gas-phase dissociation Zr(NMe2)(OH)3 → Zr(NMe2)(OH)2 + OH / ωB97M-V//ωB97X-D3(BJ) (remark: not checked against measurements) / bond dissociation energy D_0 5.35 eV
gas-phase dissociation MgCl(OMe) → Mg(OMe) + Cl / PBE0-D3(BJ)//ωB97X-D3(BJ) (remark: not checked against measurements) / bond dissociation energy D_0 4.65 eV